barium silver arsenide Ba₃Ag₂As₄ [C2/m, No. 12] by r²SCAN+rVV10 → average Bader charge of Ba 1.33 e, average Bader charge of Ag -0.20 e, average Bader charge of As -0.90 e